Computed values

## Si(110):H with one H bonded to each outermost Si, reaction Si-H* + SiH3(NiPr2) → Si-SiH3* + HNiPr2 (ligand exchange on a hydrogen-ended surface), surface supercell of 1.25 nm²
transition-state theory on rev-vdW-DF2//r2SCAN+rVV10 results
remark: not checked against measurements
log10 of the rate constant of crossing the barrier in s⁻¹ (from the adsorbed state, 100 °C): -3.6
log10 of the rate constant of crossing the barrier in s⁻¹ (from the adsorbed state, 200 °C): -0.3
log10 of the rate constant of crossing the barrier in s⁻¹ (from the adsorbed state, 300 °C): 1.8
log10 of the rate constant of crossing the barrier in s⁻¹ (from the adsorbed state, 400 °C): 3.3

## (101) surface of α-cristobalite SiO2 with 4.9 Q³ silanols per nm², reaction In-O-H* + Ti(OMe)4 → In-O-Ti(OMe)3* + MeOH (next cycle's ligand exchange; following O-H* + InMe3 → O-InMe2* + CH4 and then O-InMe2* + H2O → O-InMe(OH)* + CH4 and then O-InMe(OH)* + H2O → O-In(OH)2* + CH4; the grafted In is bonded to one O and one OH of the surface), simulation cell of area 1.63 nm²
transition-state theory on HSE06-D3(BJ)//r2SCAN+rVV10 results
remark: r2SCAN+rVV10 missed its lab check on barriers; the products lie above the transition state; the starting surface has a lower form
log10 of the rate constant of crossing the barrier in s⁻¹ (from the adsorbed state, 100 °C): 1.1
log10 of the rate constant of crossing the barrier in s⁻¹ (from the adsorbed state, 200 °C): 3.7
log10 of the rate constant of crossing the barrier in s⁻¹ (from the adsorbed state, 300 °C): 5.3
log10 of the rate constant of crossing the barrier in s⁻¹ (from the adsorbed state, 400 °C): 6.5